Simulation summary

r2SCAN+rVV10 run on F-substituted 4H-SiC(0001):OH (initially one OH per top-layer Si, 6.1 OH nm⁻² replaced), removal of one surface atom as SiF4(g), 0.98 nm² cell (remark: not checked against measurements; an upper bound; on the hexagonally stacked one of this polytype's two terraces; the starting surface has a lower form) finished: energy of removal at the most favourable site found, using surface ligands where any are needed = 9.61 eV
HSE06//r2SCAN+rVV10 run on hydroxylated m-HfO2(-111) with singly coordinated and bridging OH at 2.3 and 2.3 per nm² respectively, after HF adsorption of 4.6 per nm², removal of one surface atom as HfF4(g), 1.31 nm² cell (remark: not checked against measurements; a rebuilt layer, which a real surface needn't reach; an upper bound) finished: energy of removal at the most favourable site found, using surface ligands where any are needed = 6.99 eV
rev-vdW-DF2//r2SCAN+rVV10 run on initially clean Ge(100)-p(2×2) with buckled dimers after adsorption of 12.5 O atoms per nm², removal of one surface atom as GeO(g), 1.28 nm² cell (remark: not checked against measurements; a rebuilt layer, which a real surface needn't reach; an upper bound) finished: energy of removal at the most favourable site found, using surface ligands where any are needed = 2.37 eV
RPBE//r2SCAN+rVV10 run on initially bare Cu(110), after adsorbing 1.4 N per nm², removal of one surface atom as Cu(g), 0.72 nm² cell (remark: not checked against measurements; an upper bound) finished: energy of removal at the most favourable site found, using surface ligands where any are needed = 3.37 eV
RPBE//r2SCAN+rVV10 run on Si(110):H, one H on each top Si atom, after substituting F for 7.2 H per nm², removal of one surface atom as SiF2(g), 1.25 nm² cell (remark: not checked against measurements; an upper bound) finished: energy of removal at the most favourable site found, using surface ligands where any are needed = 2.43 eV
rev-vdW-DF2//r2SCAN+rVV10 run on Ru(0001) surface carrying 11.9 adsorbed fluorine atoms per nm², with no termination before adsorption, removal of one surface atom as RuF(g), 0.76 nm² cell (remark: not checked against measurements; an upper bound) finished: energy of removal at the most favourable site found, using surface ligands where any are needed = 7.09 eV
RPBE//r2SCAN+rVV10 run on initially bare Si0.5Ge0.5(100), with buckled dimers (p(2×2)), after adsorbing 6.5 HCl per nm², removal of one surface atom as GeH(g), 1.23 nm² cell (remark: not checked against measurements; a rebuilt layer, which a real surface needn't reach; an upper bound; one random arrangement of the alloy) finished: energy of removal at the most favourable site found, using surface ligands where any are needed = 3.57 eV
r2SCAN+rVV10 run on S-covered RuAl(110) at a coverage of 8.0 S atoms/nm², starting from the clean surface, removal of one surface atom as Ru(g), 1.00 nm² cell (remark: not checked against measurements; an upper bound; r2SCAN+rVV10's magnetism here may be an artefact) finished: energy of removal at the most favourable site found, using surface ligands where any are needed = 8.47 eV
r2SCAN+rVV10 run on Ag(100) surface carrying 0.8 adsorbed chlorine atoms per nm², with no termination before adsorption, removal of one surface atom as Ag(g), 1.33 nm² cell (remark: not checked against measurements; an upper bound) finished: energy of removal at the most favourable site found, using surface ligands where any are needed = 3.57 eV
rev-vdW-DF2//r2SCAN+rVV10 run on initially bare Al(111), after adsorbing 7.3 Br per nm², removal of one surface atom as AlBr3(g), 0.83 nm² cell (remark: not checked against measurements; a rebuilt layer, which a real surface needn't reach; an upper bound) finished: energy of removal at the most favourable site found, using surface ligands where any are needed = 1.07 eV
RPBE//r2SCAN+rVV10 run on F adsorbed on clean diamond C(100)-2×1 with unbuckled dimers, 15.8 atoms/nm², removal of one surface atom as CF4(g), 1.01 nm² cell (remark: not checked against measurements; an upper bound; r2SCAN+rVV10's magnetism here may be an artefact) finished: energy of removal at the most favourable site found, using surface ligands where any are needed = 5.45 eV
r2SCAN+rVV10 run on HCl/GaN(10-10) (3.0 molecules nm⁻² adsorbed on the clean surface), removal of one surface atom as GaCl3(g), 0.99 nm² cell (remark: not checked against measurements; an upper bound) finished: energy of removal at the most favourable site found, using surface ligands where any are needed = 6.86 eV
HSE06//r2SCAN+rVV10 run on HCl/β-Ga2O3(010) (reconstructed, initially bare, HCl coverage 5.1 nm⁻²), removal of one surface atom as H2O(g), 1.37 nm² cell (remark: not checked against measurements; a rebuilt layer, which a real surface needn't reach; an upper bound) finished: energy of removal at the most favourable site found, using surface ligands where any are needed = 2.06 eV
r2SCAN+rVV10 run on fully dehydroxylated, siloxane-bridged α-quartz SiO2(0001) following uptake of 1.4 HF/nm² on the clean surface, removal of one surface atom as H2O(g), 1.44 nm² cell (remark: not checked against measurements; a rebuilt layer, which a real surface needn't reach; an upper bound) finished: energy of removal at the most favourable site found, using surface ligands where any are needed = 5.18 eV
r2SCAN+rVV10 run on Pt(111) surface carrying 5.0 adsorbed chlorine atoms per nm², with no termination before adsorption, removal of one surface atom as PtCl4(g), 0.80 nm² cell (remark: not checked against measurements; an upper bound; r2SCAN+rVV10's magnetism here may be an artefact) finished: energy of removal at the most favourable site found, using surface ligands where any are needed = 6.79 eV
HSE06//r2SCAN+rVV10 run on initially bare amorphous InGaZnO4, after replacing 7.7 O per nm² by 2 Cl each, removal of one surface atom as ZnCl2(g), 1.16 nm² cell (remark: not checked against measurements; a rebuilt layer, which a real surface needn't reach; an upper bound; one patch of a glass that a learned potential made) finished: energy of removal at the most favourable site found, using surface ligands where any are needed = 1.03 eV
rev-vdW-DF2//r2SCAN+rVV10 run on TiN(100) from a bare start, with 2.8 N per nm² substituted, each by 2 O, removal of one surface atom as TiO2(g), 0.71 nm² cell (remark: not checked against measurements; a rebuilt layer, which a real surface needn't reach; an upper bound) finished: energy of removal at the most favourable site found, using surface ligands where any are needed = 5.70 eV
RPBE//r2SCAN+rVV10 run on initially bare AlN(10-10), after replacing 1.1 N per nm² by 3 F each, removal of one surface atom as AlF3(g), 0.93 nm² cell (remark: not checked against measurements; an upper bound) finished: energy of removal at the most favourable site found, using surface ligands where any are needed = 6.69 eV
rev-vdW-DF2//r2SCAN+rVV10 run on reorganized amorphous Al2O3 surface with OH termination after HCl adsorption to a coverage of 0.9 nm⁻², removal of one surface atom as H2O(g), 1.11 nm² cell (remark: not checked against measurements; a rebuilt layer, which a real surface needn't reach; an upper bound; one patch of a glass that a learned potential made) finished: energy of removal at the most favourable site found, using surface ligands where any are needed = 1.20 eV
rev-vdW-DF2//r2SCAN+rVV10 run on Mo(100) surface carrying 15.2 adsorbed chlorine atoms per nm², with no termination before adsorption, removal of one surface atom as MoCl4(g), 0.79 nm² cell (remark: not checked against measurements; a rebuilt layer, which a real surface needn't reach; an upper bound; r2SCAN+rVV10's magnetism here may be an artefact) finished: energy of removal at the most favourable site found, using surface ligands where any are needed = 0.55 eV